Q: What does r2SCAN+rVV10 give for a niobium substitutional on gallium (Nb_Ga) in L21 GaMnCo2 (substituted fraction x = 1/8)?
A: The substitution energy is 0.14 eV.